According to r²SCAN, an O atom (bonded to 2 In and 1 Zn; 3.81 Å from the defect) at interstitial H (charge +1; as a hydroxyl; nearest metals Zn at 2.6 Å, Ga at 2.6 Å, Zn at 2.7 Å, In at 2.8 Å and In at 3.2 Å) in a-InGaZnO$_{4}$ obtained at a quenching rate of 3 K ps⁻¹ (remark: such values missed their lab check; a learned potential made the glass; includes a lasting rearrangement of the glass) has a ¹⁷O quadrupole coupling constant (C_Q) of 5.33 MHz and a quadrupolar asymmetry of 0.38.